First-principles data

According to HSE06, a C atom (bonded to 1 O at 1.34 Å and 2 C at 1.48 to 1.50 Å; 0.5 Å from the defect's centre; 0.8 Å into the 4H-SiC from the interface) at a Si vacancy (charge +2; 0.7 Å into the 4H-SiC from the interface) in a stack of SiO2 layer on the 4H-SiC(11-20) surface (remark: one small model of the interface; includes a wider rearrangement of the stack; atoms move off their sites) has a ground-state IAO charge of C of 0.42 e.